Calculated properties

Calculations on rhombohedral ordered In0.2Al0.8P0.2As0.8 (R3m) with DFT-r2SCAN yield a mean electron mass of 0.34 m_e.
With r²SCAN+D3(BJ)-ATM, we obtain for monoclinic Al2 Ga2 N3 P1 (Cm) a mean electron mass of 0.23 m_e.
With DFT-r2SCAN, we obtain for trigonal Mg1 Se6 Zn5 (P3m1) a mean electron mass of 0.14 m_e.
Calculations on orthorhombic Cu1 K1 O1 (Cmcm) with DFT-HSE06 (remark: doubtful) yield a mean electron mass of 1.16 m_e.
With DFT-HSE06, we obtain for Ca4Mg2BiAsSb2 (Pm) a mean electron mass of 0.30 m_e.
With PBEsol+D3(BJ), we obtain for triclinic ordered InAl0.5Ga0.5S3 (P1) a mean electron mass of 0.23 m_e.
Calculations on triclinic Ca4 N4 Sn1 (P-1) with r²SCAN+rVV10 yield a mean electron mass of 0.30 m_e.
Calculations on monoclinic ordered Cs0.75Rb1.25S (Pm) with SCAN yield a mean electron mass of 0.34 m_e.
Calculations on rhombohedral Cl3 H4 N1 Pb1 (R3) with DFT-r2SCAN yield a mean electron mass of 0.54 m_e.
With DFT-PBEsol, we obtain for Ba4Sr2ZrO8 (I4/mmm) a mean electron mass of 0.62 m_e.
With DFT-r2SCAN, we obtain for Sr2SbBr (P4/mmm) a mean electron mass of 0.18 m_e.
With r²SCAN+SOC, we obtain for monoclinic Au2 S2 Si1 Te2 Zn1 (C2) a mean electron mass of 0.25 m_e.
Calculations on trigonal La4 Lu2 O9 (P-3m1) with DFT-r2SCAN (remark: doubtful) yield a mean electron mass of 1.59 m_e.
With DFT-r2SCAN, we obtain for tetragonal Be1 Te2 Zn1 (I-42d) a mean electron mass of 0.35 m_e.
Calculations on monoclinic I1 Mg1 Sb1 Se2 (C2/m) with PBEsol+D3(BJ) yield a mean electron mass of 0.30 m_e.
Calculations on RbLiCdSe2 (I-4m2) with M11-L yield a mean electron mass of 0.27 m_e.